ordered Hf₀.₅Zr₀.₅Cr₂ (space group F4̄3m, no. 216), neutral zirconium on the hafnium site (Zr_Hf), 24-atom cell, from the pure elements; WC (remark: doubtful: it includes the strain energy of another functional's geometry); energy of formation 0.16 eV
Bi₄Sb₂Se₃Te₆ (space group P3m1, no. 156), neutral missing bismuth atom (V_Bi) (site 1 of 4), 45-atom cell, from the pure elements; LDA (remark: doubtful: it includes the strain energy of another functional's geometry); energy of formation 2.97 eV
K3OBr (space group P4/mbm), neutral Br vacancy, 30-atom cell, from the pure elements; MACE-MPA-0 (machine-learned potential); energy of formation 3.99 eV
Mg2STe (space group R3m), neutral Te vacancy, 64-atom cell, from the pure elements; MACE-MPA-0 (machine-learned potential); energy of formation 3.04 eV
Pt3In8Ga (space group Pm-3m), neutral Pt vacancy, 24-atom cell, from the pure elements; PBEsol; energy of formation 1.98 eV
Na2TlInS4 (space group P2/m), neutral Na vacancy (site 2 of 2), 32-atom cell, from the pure elements; rVV10 (remark: doubtful: it includes the strain energy of another functional's geometry); energy of formation 3.17 eV
Y₃Co₂Al₉ (space group C2/m, no. 12), neutral aluminum on the yttrium site (Al_Y) (12-fold site), 28-atom cell, from the pure elements; HSE06 (remark: doubtful: it includes the strain energy of another functional's geometry); energy of formation 2.83 eV
In₂AlP₂As (space group Cm, no. 8), neutral oxygen in an interstitial position (Oᵢ), 36-atom cell, from the pure elements; r2SCAN; energy of formation -2.31 eV
TaNi₆Cu₅ (space group P2/m, no. 10), neutral copper on the nickel site (Cu_Ni) (next to 7 Cu, 4 Ni and 1 Ta), 24-atom cell, from the pure elements; PET-OMat-S (machine-learned potential); energy of formation 0.16 eV
YAuAgAl (space group F-43m), neutral Au-on-Al antisite, 32-atom cell, from the pure elements; PBEsol; energy of formation 0.15 eV
Sr₂Zn₃Ga₄Ge (space group P4̄m2, no. 115), neutral oxygen in an interstitial position (Oᵢ), 30-atom cell, from the pure elements; r2SCAN; energy of formation -2.80 eV
ordered In₀.₆Al₀.₄As₀.₂Sb₀.₈ (space group C2, no. 5), neutral missing indium atom (V_In) (next to 4 Sb), 30-atom cell, from the pure elements; HSE06 (remark: doubtful: it includes the strain energy of another functional's geometry); energy of formation 3.40 eV